Simulation summary

With TASK, we obtain for a (1 0 0)-oriented surface of Ag8Sn3 (C2/m) (slab thickness = 13.6 Å) a density of states within about 0.2 eV of the Fermi level of 0.266 states/eV per atom.